{"compound": "isolated Be⁰–Zn⁰ atom pair", "system": "most stable electronic state found within the spin-unrestricted approach", "method": "scalar-relativistic r2SCAN", "total spin squared ⟨S²⟩ at an interatomic distance of 2.4 Å": 0.06}
{"compound": "an isolated pair of neutral Ar and Re atoms", "system": "lowest electronic state found, spin-unrestricted", "method": "scalar-relativistic r2SCAN", "total spin squared ⟨S²⟩ at an interatomic distance of 0.7 Å": 0.75, "total spin squared ⟨S²⟩ at an interatomic distance of 0.8 Å": 0.75, "total spin squared ⟨S²⟩ at an interatomic distance of 0.9 Å": 3.75, "total spin squared ⟨S²⟩ at an interatomic distance of 1 Å": 3.76, "total spin squared ⟨S²⟩ at an interatomic distance of 1.1 Å": 0.76, "total spin squared ⟨S²⟩ at an interatomic distance of 1.2 Å": 0.76}
{"compound": "isolated Zn⁰–Te⁰ atom pair", "system": "most stable electronic state found within the spin-unrestricted approach", "method": "scalar-relativistic r2SCAN", "total spin squared ⟨S²⟩ at an interatomic distance of 0.7 Å": 2.00, "total spin squared ⟨S²⟩ at an interatomic distance of 0.8 Å": 0.00, "total spin squared ⟨S²⟩ at an interatomic distance of 0.9 Å": 0.00, "total spin squared ⟨S²⟩ at an interatomic distance of 1 Å": 0.00, "total spin squared ⟨S²⟩ at an interatomic distance of 1.1 Å": 0.00, "total spin squared ⟨S²⟩ at an interatomic distance of 1.2 Å": 0.00}
{"compound": "isolated Be⁰–Cs⁰ atom pair", "system": "most stable electronic state found within the spin-unrestricted approach", "method": "scalar-relativistic r2SCAN", "total spin squared ⟨S²⟩ at an interatomic distance of 2.6 Å": 0.77, "total spin squared ⟨S²⟩ at an interatomic distance of 2.8 Å": 0.77, "total spin squared ⟨S²⟩ at an interatomic distance of 3 Å": 0.76, "total spin squared ⟨S²⟩ at an interatomic distance of 3.25 Å": 0.77}
{"compound": "isolated Ca⁰–Sb⁰ atom pair", "system": "most stable electronic state found within the spin-unrestricted approach", "method": "scalar-relativistic r2SCAN", "total spin squared ⟨S²⟩ at an interatomic distance of 1.2 Å": 0.75, "total spin squared ⟨S²⟩ at an interatomic distance of 1.3 Å": 0.75, "total spin squared ⟨S²⟩ at an interatomic distance of 1.4 Å": 0.75, "total spin squared ⟨S²⟩ at an interatomic distance of 1.5 Å": 0.75, "total spin squared ⟨S²⟩ at an interatomic distance of 1.6 Å": 0.75, "total spin squared ⟨S²⟩ at an interatomic distance of 1.8 Å": 0.75}
{"compound": "isolated Pd⁰–I⁰ atom pair", "system": "most stable electronic state found within the spin-unrestricted approach", "method": "scalar-relativistic r2SCAN", "total spin squared ⟨S²⟩ at an interatomic distance of 1.4 Å": 0.75, "total spin squared ⟨S²⟩ at an interatomic distance of 1.5 Å": 0.75, "total spin squared ⟨S²⟩ at an interatomic distance of 1.6 Å": 0.75, "total spin squared ⟨S²⟩ at an interatomic distance of 1.8 Å": 0.76, "total spin squared ⟨S²⟩ at an interatomic distance of 2 Å": 0.76, "total spin squared ⟨S²⟩ at an interatomic distance of 2.2 Å": 0.76}
{"compound": "isolated Lu⁰–Pt⁰ atom pair", "system": "most stable electronic state found within the spin-unrestricted approach", "method": "scalar-relativistic r2SCAN", "total spin squared ⟨S²⟩ at an interatomic distance of 1.6 Å": 0.76, "total spin squared ⟨S²⟩ at an interatomic distance of 1.8 Å": 0.76, "total spin squared ⟨S²⟩ at an interatomic distance of 2 Å": 0.76}
{"compound": "an isolated pair of neutral Al and Cl atoms", "system": "lowest electronic state found, spin-unrestricted", "method": "scalar-relativistic r2SCAN", "total spin squared ⟨S²⟩ at an interatomic distance of 0.9 Å": 0.00, "total spin squared ⟨S²⟩ at an interatomic distance of 1 Å": 0.00, "total spin squared ⟨S²⟩ at an interatomic distance of 1.1 Å": 0.00, "total spin squared ⟨S²⟩ at an interatomic distance of 1.2 Å": 0.00, "total spin squared ⟨S²⟩ at an interatomic distance of 1.3 Å": 0.00, "total spin squared ⟨S²⟩ at an interatomic distance of 1.4 Å": 0.00}
{"compound": "an isolated pair of neutral B and Ne atoms", "system": "lowest electronic state found, spin-unrestricted", "method": "scalar-relativistic r2SCAN", "total spin squared ⟨S²⟩ at an interatomic distance of 0.05 Å": 3.75, "total spin squared ⟨S²⟩ at an interatomic distance of 0.07 Å": 0.76, "total spin squared ⟨S²⟩ at an interatomic distance of 0.1 Å": 0.77, "total spin squared ⟨S²⟩ at an interatomic distance of 0.125 Å": 0.77, "total spin squared ⟨S²⟩ at an interatomic distance of 0.15 Å": 3.75, "total spin squared ⟨S²⟩ at an interatomic distance of 0.2 Å": 3.75}
{"compound": "isolated O⁰–Pt⁰ atom pair", "system": "most stable electronic state found within the spin-unrestricted approach", "method": "scalar-relativistic r2SCAN", "total spin squared ⟨S²⟩ at an interatomic distance of 0.5 Å": 2.02, "total spin squared ⟨S²⟩ at an interatomic distance of 0.6 Å": 2.02, "total spin squared ⟨S²⟩ at an interatomic distance of 0.7 Å": 2.02, "total spin squared ⟨S²⟩ at an interatomic distance of 0.8 Å": 2.01, "total spin squared ⟨S²⟩ at an interatomic distance of 0.9 Å": 2.00, "total spin squared ⟨S²⟩ at an interatomic distance of 1 Å": 2.01}
{"compound": "isolated Cl⁰–Ga⁰ atom pair", "system": "most stable electronic state found within the spin-unrestricted approach", "method": "scalar-relativistic r2SCAN", "total spin squared ⟨S²⟩ at an interatomic distance of 1.1 Å": 0.00, "total spin squared ⟨S²⟩ at an interatomic distance of 1.2 Å": 0.00, "total spin squared ⟨S²⟩ at an interatomic distance of 1.3 Å": 0.00, "total spin squared ⟨S²⟩ at an interatomic distance of 1.4 Å": 0.00, "total spin squared ⟨S²⟩ at an interatomic distance of 1.5 Å": 0.00, "total spin squared ⟨S²⟩ at an interatomic distance of 1.6 Å": 0.00}
{"compound": "isolated Y⁰–Hf⁰ atom pair", "system": "most stable electronic state found within the spin-unrestricted approach", "method": "scalar-relativistic r2SCAN", "total spin squared ⟨S²⟩ at an interatomic distance of 2.4 Å": 4.04}
{"compound": "an isolated pair of neutral F and Se atoms", "system": "lowest electronic state found, spin-unrestricted", "method": "scalar-relativistic r2SCAN", "total spin squared ⟨S²⟩ at an interatomic distance of 0.15 Å": 0.75, "total spin squared ⟨S²⟩ at an interatomic distance of 0.2 Å": 0.75, "total spin squared ⟨S²⟩ at an interatomic distance of 0.25 Å": 0.76, "total spin squared ⟨S²⟩ at an interatomic distance of 0.3 Å": 0.75, "total spin squared ⟨S²⟩ at an interatomic distance of 0.35 Å": 0.75, "total spin squared ⟨S²⟩ at an interatomic distance of 0.4 Å": 0.75}
{"compound": "isolated Mg⁰–Ir⁰ atom pair", "system": "most stable electronic state found within the spin-unrestricted approach", "method": "scalar-relativistic r2SCAN", "total spin squared ⟨S²⟩ at an interatomic distance of 0.6 Å": 0.94, "total spin squared ⟨S²⟩ at an interatomic distance of 0.7 Å": 2.25, "total spin squared ⟨S²⟩ at an interatomic distance of 0.8 Å": 1.26, "total spin squared ⟨S²⟩ at an interatomic distance of 0.9 Å": 0.77, "total spin squared ⟨S²⟩ at an interatomic distance of 1 Å": 0.76, "total spin squared ⟨S²⟩ at an interatomic distance of 1.1 Å": 0.75}
{"compound": "an isolated pair of neutral N and Ti atoms", "system": "lowest electronic state found, spin-unrestricted", "method": "scalar-relativistic r2SCAN", "total spin squared ⟨S²⟩ at an interatomic distance of 0.8 Å": 3.75, "total spin squared ⟨S²⟩ at an interatomic distance of 0.9 Å": 0.75, "total spin squared ⟨S²⟩ at an interatomic distance of 1 Å": 0.75, "total spin squared ⟨S²⟩ at an interatomic distance of 1.1 Å": 0.75, "total spin squared ⟨S²⟩ at an interatomic distance of 1.2 Å": 0.75, "total spin squared ⟨S²⟩ at an interatomic distance of 1.3 Å": 0.75}
{"compound": "an isolated pair of neutral Be and Cd atoms", "system": "lowest electronic state found, spin-unrestricted", "method": "scalar-relativistic r2SCAN", "total spin squared ⟨S²⟩ at an interatomic distance of 0.4 Å": 2.03, "total spin squared ⟨S²⟩ at an interatomic distance of 0.45 Å": 2.02, "total spin squared ⟨S²⟩ at an interatomic distance of 0.5 Å": 2.02, "total spin squared ⟨S²⟩ at an interatomic distance of 0.6 Å": 2.03, "total spin squared ⟨S²⟩ at an interatomic distance of 0.7 Å": 2.02, "total spin squared ⟨S²⟩ at an interatomic distance of 0.8 Å": 2.01}
{"compound": "isolated P⁰–Rb⁰ atom pair", "system": "most stable electronic state found within the spin-unrestricted approach", "method": "scalar-relativistic r2SCAN", "total spin squared ⟨S²⟩ at an interatomic distance of 0.2 Å": 2.01, "total spin squared ⟨S²⟩ at an interatomic distance of 0.25 Å": 2.00, "total spin squared ⟨S²⟩ at an interatomic distance of 0.3 Å": 2.00, "total spin squared ⟨S²⟩ at an interatomic distance of 0.35 Å": 2.01, "total spin squared ⟨S²⟩ at an interatomic distance of 0.4 Å": 2.00, "total spin squared ⟨S²⟩ at an interatomic distance of 0.45 Å": 2.00}
{"compound": "an isolated pair of neutral Mg and Os atoms", "system": "lowest electronic state found, spin-unrestricted", "method": "scalar-relativistic r2SCAN", "total spin squared ⟨S²⟩ at an interatomic distance of 1.2 Å": 0.00, "total spin squared ⟨S²⟩ at an interatomic distance of 1.3 Å": 0.00, "total spin squared ⟨S²⟩ at an interatomic distance of 1.4 Å": 2.01, "total spin squared ⟨S²⟩ at an interatomic distance of 1.5 Å": 2.03, "total spin squared ⟨S²⟩ at an interatomic distance of 1.6 Å": 2.07, "total spin squared ⟨S²⟩ at an interatomic distance of 1.8 Å": 2.11}
{"compound": "an isolated pair of neutral Ar and Te atoms", "system": "lowest electronic state found, spin-unrestricted", "method": "scalar-relativistic r2SCAN", "total spin squared ⟨S²⟩ at an interatomic distance of 0.6 Å": 6.01, "total spin squared ⟨S²⟩ at an interatomic distance of 0.7 Å": 6.01, "total spin squared ⟨S²⟩ at an interatomic distance of 0.8 Å": 6.01, "total spin squared ⟨S²⟩ at an interatomic distance of 0.9 Å": 2.01, "total spin squared ⟨S²⟩ at an interatomic distance of 1 Å": 0.00, "total spin squared ⟨S²⟩ at an interatomic distance of 1.1 Å": 0.00}
{"compound": "isolated O⁰–Au⁰ atom pair", "system": "most stable electronic state found within the spin-unrestricted approach", "method": "scalar-relativistic r2SCAN", "total spin squared ⟨S²⟩ at an interatomic distance of 0.5 Å": 0.76, "total spin squared ⟨S²⟩ at an interatomic distance of 0.6 Å": 0.76, "total spin squared ⟨S²⟩ at an interatomic distance of 0.7 Å": 0.76, "total spin squared ⟨S²⟩ at an interatomic distance of 0.8 Å": 0.75, "total spin squared ⟨S²⟩ at an interatomic distance of 0.9 Å": 0.75, "total spin squared ⟨S²⟩ at an interatomic distance of 1 Å": 0.75}
{"compound": "isolated Os⁰–Pt⁰ atom pair", "system": "most stable electronic state found within the spin-unrestricted approach", "method": "scalar-relativistic r2SCAN", "total spin squared ⟨S²⟩ at an interatomic distance of 0.45 Å": 0.00, "total spin squared ⟨S²⟩ at an interatomic distance of 0.5 Å": 2.00, "total spin squared ⟨S²⟩ at an interatomic distance of 0.6 Å": 2.01, "total spin squared ⟨S²⟩ at an interatomic distance of 0.7 Å": 6.01, "total spin squared ⟨S²⟩ at an interatomic distance of 0.8 Å": 6.01, "total spin squared ⟨S²⟩ at an interatomic distance of 0.9 Å": 6.01}
{"compound": "an isolated pair of neutral Si and Ar atoms", "system": "lowest electronic state found, spin-unrestricted", "method": "scalar-relativistic r2SCAN", "total spin squared ⟨S²⟩ at an interatomic distance of 1.6 Å": 2.02, "total spin squared ⟨S²⟩ at an interatomic distance of 1.8 Å": 2.03, "total spin squared ⟨S²⟩ at an interatomic distance of 2 Å": 2.02, "total spin squared ⟨S²⟩ at an interatomic distance of 2.2 Å": 2.02, "total spin squared ⟨S²⟩ at an interatomic distance of 2.4 Å": 2.02, "total spin squared ⟨S²⟩ at an interatomic distance of 2.6 Å": 2.01}
{"compound": "isolated Li⁰–Kr⁰ atom pair", "system": "most stable electronic state found within the spin-unrestricted approach", "method": "scalar-relativistic r2SCAN", "total spin squared ⟨S²⟩ at an interatomic distance of 0.35 Å": 0.76, "total spin squared ⟨S²⟩ at an interatomic distance of 0.4 Å": 0.76, "total spin squared ⟨S²⟩ at an interatomic distance of 0.45 Å": 0.76, "total spin squared ⟨S²⟩ at an interatomic distance of 0.5 Å": 0.76, "total spin squared ⟨S²⟩ at an interatomic distance of 0.6 Å": 0.76, "total spin squared ⟨S²⟩ at an interatomic distance of 0.7 Å": 0.76}
{"compound": "isolated Zn⁰–Kr⁰ atom pair", "system": "most stable electronic state found within the spin-unrestricted approach", "method": "scalar-relativistic r2SCAN", "total spin squared ⟨S²⟩ at an interatomic distance of 0.6 Å": 2.05, "total spin squared ⟨S²⟩ at an interatomic distance of 0.7 Å": 0.00, "total spin squared ⟨S²⟩ at an interatomic distance of 0.8 Å": 0.00, "total spin squared ⟨S²⟩ at an interatomic distance of 0.9 Å": 0.00, "total spin squared ⟨S²⟩ at an interatomic distance of 1 Å": 0.00, "total spin squared ⟨S²⟩ at an interatomic distance of 1.1 Å": 0.00}
{"compound": "isolated F⁰–Ne⁰ atom pair", "system": "most stable electronic state found within the spin-unrestricted approach", "method": "scalar-relativistic r2SCAN", "total spin squared ⟨S²⟩ at an interatomic distance of 0.7 Å": 0.75, "total spin squared ⟨S²⟩ at an interatomic distance of 0.8 Å": 0.75, "total spin squared ⟨S²⟩ at an interatomic distance of 0.9 Å": 0.75, "total spin squared ⟨S²⟩ at an interatomic distance of 1 Å": 0.75, "total spin squared ⟨S²⟩ at an interatomic distance of 1.1 Å": 0.75, "total spin squared ⟨S²⟩ at an interatomic distance of 1.2 Å": 0.75}
{"compound": "isolated Cs⁰–Cs⁰ atom pair", "system": "most stable electronic state found within the spin-unrestricted approach", "method": "scalar-relativistic r2SCAN", "total spin squared ⟨S²⟩ at an interatomic distance of 0.8 Å": 12.02, "total spin squared ⟨S²⟩ at an interatomic distance of 0.9 Å": 6.01, "total spin squared ⟨S²⟩ at an interatomic distance of 1 Å": 2.02, "total spin squared ⟨S²⟩ at an interatomic distance of 1.1 Å": 0.00, "total spin squared ⟨S²⟩ at an interatomic distance of 1.2 Å": 0.00, "total spin squared ⟨S²⟩ at an interatomic distance of 1.3 Å": 0.00}
{"compound": "isolated Ru⁰–Ba⁰ atom pair", "system": "most stable electronic state found within the spin-unrestricted approach", "method": "scalar-relativistic r2SCAN", "total spin squared ⟨S²⟩ at an interatomic distance of 1.4 Å": 0.00, "total spin squared ⟨S²⟩ at an interatomic distance of 1.5 Å": 0.00, "total spin squared ⟨S²⟩ at an interatomic distance of 1.6 Å": 0.00, "total spin squared ⟨S²⟩ at an interatomic distance of 1.8 Å": 0.00, "total spin squared ⟨S²⟩ at an interatomic distance of 2 Å": 0.00, "total spin squared ⟨S²⟩ at an interatomic distance of 2.2 Å": 2.03}
{"compound": "an isolated pair of neutral O and Ge atoms", "system": "lowest electronic state found, spin-unrestricted", "method": "scalar-relativistic r2SCAN", "total spin squared ⟨S²⟩ at an interatomic distance of 0.45 Å": 0.00, "total spin squared ⟨S²⟩ at an interatomic distance of 0.5 Å": 2.00, "total spin squared ⟨S²⟩ at an interatomic distance of 0.6 Å": 2.00, "total spin squared ⟨S²⟩ at an interatomic distance of 0.7 Å": 2.01, "total spin squared ⟨S²⟩ at an interatomic distance of 0.8 Å": 0.00, "total spin squared ⟨S²⟩ at an interatomic distance of 0.9 Å": 0.00}
{"compound": "an isolated pair of neutral Na and Cs atoms", "system": "lowest electronic state found, spin-unrestricted", "method": "scalar-relativistic r2SCAN", "total spin squared ⟨S²⟩ at an interatomic distance of 2 Å": 0.00, "total spin squared ⟨S²⟩ at an interatomic distance of 2.2 Å": 0.00, "total spin squared ⟨S²⟩ at an interatomic distance of 2.4 Å": 0.00, "total spin squared ⟨S²⟩ at an interatomic distance of 2.6 Å": 0.00, "total spin squared ⟨S²⟩ at an interatomic distance of 2.8 Å": 0.00, "total spin squared ⟨S²⟩ at an interatomic distance of 3 Å": 0.00}
{"compound": "an isolated pair of neutral Ca atoms", "system": "lowest electronic state found, spin-unrestricted", "method": "scalar-relativistic r2SCAN", "total spin squared ⟨S²⟩ at an interatomic distance of 0.5 Å": 1.00, "total spin squared ⟨S²⟩ at an interatomic distance of 0.6 Å": 2.00, "total spin squared ⟨S²⟩ at an interatomic distance of 0.7 Å": 2.00, "total spin squared ⟨S²⟩ at an interatomic distance of 0.8 Å": 6.00, "total spin squared ⟨S²⟩ at an interatomic distance of 0.9 Å": 6.01, "total spin squared ⟨S²⟩ at an interatomic distance of 1 Å": 6.01}
{"compound": "isolated Na⁰–Ir⁰ atom pair", "system": "most stable electronic state found within the spin-unrestricted approach", "method": "scalar-relativistic r2SCAN", "total spin squared ⟨S²⟩ at an interatomic distance of 1.2 Å": 0.00, "total spin squared ⟨S²⟩ at an interatomic distance of 1.3 Å": 0.00, "total spin squared ⟨S²⟩ at an interatomic distance of 1.4 Å": 0.00, "total spin squared ⟨S²⟩ at an interatomic distance of 1.5 Å": 0.00, "total spin squared ⟨S²⟩ at an interatomic distance of 1.6 Å": 2.02, "total spin squared ⟨S²⟩ at an interatomic distance of 1.8 Å": 2.02}
{"compound": "an isolated pair of neutral K and Hf atoms", "system": "lowest electronic state found, spin-unrestricted", "method": "scalar-relativistic r2SCAN", "total spin squared ⟨S²⟩ at an interatomic distance of 1.3 Å": 3.76, "total spin squared ⟨S²⟩ at an interatomic distance of 1.4 Å": 3.77, "total spin squared ⟨S²⟩ at an interatomic distance of 1.5 Å": 3.77, "total spin squared ⟨S²⟩ at an interatomic distance of 1.6 Å": 3.78, "total spin squared ⟨S²⟩ at an interatomic distance of 1.8 Å": 3.78, "total spin squared ⟨S²⟩ at an interatomic distance of 2 Å": 3.78}